{"formula": "NiPdSi2(010) surface", "sg": "Pmn2_1, No. 31", "case": "16.1 Å thick film", "xc": "SevenNet-0 (machine-learned potential)", "specific surface energy [J m-2]": 1.14}
{"formula": "half-Heusler LuPtBi", "sg": "F-43m", "case": "(110) surface, 11.8 Å film", "xc": "optB88-vdW", "remark": "doubtful: it includes the strain energy of another functional's geometry", "specific surface energy [J m-2]": 1.15}
{"formula": "Sn3SeTe2", "sg": "P-3m1", "case": "(10-10) surface, 7.6 Å film", "xc": "DFT (PBEsol)", "specific surface energy [J m-2]": 0.37}
{"formula": "RuWN2", "sg": "P3m1", "case": "(11-20) surface, 7.1 Å film", "xc": "DFT (PBE)", "remark": "doubtful: it includes the strain energy of another functional's geometry", "specific surface energy [J m-2]": 1.27}
{"formula": "Si4TiZr(010) surface", "sg": "Amm2, No. 38", "case": "7.2 Å thick film", "xc": "DFT (PBEsol)", "remark": "doubtful: it includes the strain energy of another functional's geometry", "specific surface energy [J m-2]": 2.22}
{"formula": "PdPtSe4(010) surface", "sg": "P2_1/c, No. 14", "case": "8.7 Å thick film", "xc": "DFT (PBEsol)", "specific surface energy [J m-2]": 0.40}
{"formula": "CoGeNiSi(010) surface", "sg": "Pmc2_1, No. 26", "case": "5.9 Å thick film", "xc": "r2SCAN meta-GGA", "remark": "doubtful: it includes the strain energy of another functional's geometry", "specific surface energy [J m-2]": 2.15}
{"formula": "Cu4S4Ti(001) surface", "sg": "I-42m, No. 121", "case": "5.2 Å thick film", "xc": "WC", "remark": "doubtful: it includes the strain energy of another functional's geometry", "specific surface energy [J m-2]": 0.49}
{"formula": "aluminum arsenide(110) surface", "case": "6.0 Å thick film", "xc": "WC", "remark": "doubtful: it includes the strain energy of another functional's geometry", "specific surface energy [J m-2]": 0.89}
{"formula": "oP10-iron tetraboride(001) surface", "case": "7.5 Å thick film", "xc": "DFT-LDA", "remark": "doubtful: it includes the strain energy of another functional's geometry", "specific surface energy [J m-2]": 2.80}
{"formula": "Ge2Ru2Th(100) surface", "sg": "I4/mmm, No. 139", "case": "8.5 Å thick film", "xc": "DFT (PBEsol)", "specific surface energy [J m-2]": 2.04}
{"formula": "BiLa4Sb(100) surface", "sg": "I4mm, No. 107", "case": "4.7 Å thick film", "xc": "SevenNet-0 (machine-learned potential)", "specific surface energy [J m-2]": 0.47}